First-principles data

DFT-r2SCAN gives CrGaSe3 (#36) (remark: doubtful: it includes the strain energy of another functional's geometry) an E_form of -0.77 eV/atom.
DFT-PBEsol predicts that a neutral F-site vacancy (VF) (site 1 of 2) in Li2PbF6 (#146) (36-atom cell, from the pure elements) has a formation energy E_f of 2.98 eV.
DFT-PBEsol predicts that the (110) surface plane of Zr5RuCo4 (#123) (6.7 Å film) has a magnetization M of 0.03 Bohr magnetons per atom.
r²SCAN+SOC predicts that a neutral Mg-site vacancy (VMg) (11-fold site) in Mg4Au2Sn (#166) (28-atom cell, from the pure elements) has a formation energy E_f of 0.88 eV.
DFT (LDA) gives Si at the Al position (SiAl) (next to 1 Al) in Ca5Al4 (#12) (1 in 16) a mean density of states in a window of roughly ±0.4 eV centred on E_F of 0.730 states/eV per atom.
DFT-HSE06 predicts that the (100) surface plane of TlNiO3 (#62) (8.0 Å film) (remark: doubtful: it includes the strain energy of another functional's geometry) has a surface energy γ of 0.91 J/m².
DFT-r2SCAN gives ordered Cu2CdSiTe0.5Se3.5 (#8) an avg. distance from Te to its 4 NNs of 2.565 Å and an avg. distance from Se to its 4 NNs of 2.476 Å.
DFT-r2SCAN predicts that the (11-20) surface plane of ordered Sn0.2Ge0.8Se0.8Te0.2 (#160) (8.0 Å film) has a surface energy γ of 0.24 J/m².
DFT-HSE06 predicts that zinc blende BeO has a theoretical lowest direct band-gap energy E_dir of 9.588 eV. Measurements on BeO (bromellite, P63mc) find a band gap of 10.2 eV.
DFT (LDA) predicts that Se at the C position (SeC) in 2H-SiC (#186) (1 in 36) has a maximum local spin moment of 0.000 μB.
BEEF-vdW gives Hf3NbCN2 (I4mm) a mean density of states in a window of roughly ±0.2 eV centred on E_F of 0.379 states/eV per atom.
DFT-HSE06 predicts that Sn at the Ga position (SnGa) (site 2 of 3) in ordered Mg0.5Zn1.5LaGa2 (#21) (1 in 12) has a mean density of states in a window of roughly ±0.4 eV centred on E_F of 0.267 states/eV per atom.